DFT results

Within DFT (r2SCAN), Ir substituting for Zr in ZrO2 (P42/nmc) (1 in 16) is found to have a total magnetization of the cell of 1 Bohr magnetons and a maximum local spin moment of 0.570 Bohr magnetons. Within DFT (PBEsol), a neutral V(Sb) center (site 3 of 3) in Ga2Al5As4Sb3 (#160) (42 atoms/cell) (remark: doubtful: it relaxed to a cell whose proportions differ from the given one's by over 8%) is found to have a total magnetization of the cell of 0.556 Bohr magnetons and a maximum local spin moment of 0.038 Bohr magnetons.